First-principles data

| crystal | symmetry | method | result |
|---|---|---|---|
| LiRbTeI6 | P312, #149 | r2SCAN+rVV10 | nearest neighbours (Li–I) 2.95 Å; nearest neighbours (Te–I) 2.96 Å; nearest neighbours (Rb–I) 3.57 Å |
| NbLiCs2Te4 | Fddd, #70 | r2SCAN+rVV10 | mean Bader basin volume (Cs) 41.8 Å³; mean Bader basin volume (Li) 3.9 Å³; mean Bader basin volume (Nb) 18.3 Å³; mean Bader basin volume (Te) 54.4 Å³ |
| CoSb(PO4)2 | P-1 | r2SCAN+U | mean electron mass 1.70 electron masses |
| Al2NiS4 | R-3m, #166 | r2SCAN+rVV10 | hole mass (in the ab plane) 0.70 m_e |
| NbMnSr2O6 | C2/c, #15 | r2SCAN+U | net moment 0.0 μB per atom |
| VIrGe | P-6m2 | DFT (r2SCAN) | mean Bader basin volume (V) 10.1 Å³; mean Bader basin volume (Ir) 19.1 Å³; mean Bader basin volume (Ge) 14.1 Å³ |
| TaMnLa2N5 | Cmc21, #36 | DFT (r2SCAN) | nearest neighbours (Mn–N) 1.77 Å; nearest neighbours (Ta–N) 1.90 Å; nearest neighbours (La–N) 2.52 Å |
| ZnCuLaAs2 | P3m1, #156 | DFT (r2SCAN) | elastic constant (C11) 153 GPa; elastic constant (C12) 40.5 GPa; elastic constant (C13) 46.1 GPa; elastic constant (C33) 148 GPa; elastic constant (C44) 3.7 GPa; elastic constant (C14) 6.6 GPa |
| CoCr3(PO4)4 | Pm | r2SCAN+U | elastic constant (C44) 71.6 GPa; elastic constant (C55) 61.4 GPa; elastic constant (C66) 65.4 GPa; elastic constant (C15) -0.4 GPa; elastic constant (C25) 3.9 GPa; elastic constant (C35) 1.9 GPa |
| Sr2CoPtO6 | P-1 | r2SCAN+U | quadrupole coupling size (Co) 149 MHz; highest NQR line (Co) 31.8 MHz |
| C2H3BF4LiN | P21/c, #14 | r2SCAN+rVV10 | field gradient Vzz (Li) -0.112 ×10²¹ V/m²; field gradient's asymmetry (Li) 0.71; quadrupole coupling size (Li) 0.108 MHz; highest NQR line (Li) 0.058 MHz; field gradient Vzz (B) -0.38 ×10²¹ V/m²; field gradient's asymmetry (B) 0.18 |
| Hf2CrS4 | C2/m, #12 | DFT (r2SCAN) | mean Bader charge (Cr) 1.15 e; mean Bader charge (Hf) 1.99 e; mean Bader charge (S) -1.29 e |
| CaHf4N6 | Cmcm | DFT (r2SCAN) | nearest neighbours (Hf–N) 2.00 Å; nearest neighbours (Ca–N) 2.35 Å |
| C2H8NBr | P21/m, #11 | r2SCAN+rVV10 | field gradient Vzz (N) 1.58 ×10²¹ V/m²; field gradient's asymmetry (N) 0.13; quadrupole coupling size (N) 0.782 MHz; highest NQR line (N) 0.612 MHz; field gradient Vzz (Br) -6.01 ×10²¹ V/m²; field gradient's asymmetry (Br) 0.50 |
| Pt5MnP | P4/mmm, #123 | DFT (r2SCAN) | elastic constant (C11) 317 GPa; elastic constant (C12) 217 GPa; elastic constant (C13) 162 GPa; elastic constant (C33) 335 GPa; elastic constant (C44) 66.3 GPa; elastic constant (C66) 136 GPa |
| Cs2MgBr3Cl | Immm | r2SCAN+rVV10 | volume 34 Å³ per atom |